Computed values

CaSbF5 (P21/c) by r²SCAN => formation enthalpy -3.2 eV/atom
monoclinic C₁₇H₁₂O₅ (P2₁, monoclinic) by r²SCAN => r2SCAN gap without SOC 2.42 eV